zinc-blende BP in F-43m, fluorine on the phosphorus site (F<sub>P</sub>) by HSE06 → F–B nearest-neighbour bond length for charge +2 1.47 Å, F displacement from the ideal lattice site, charge state +2 0.50 Å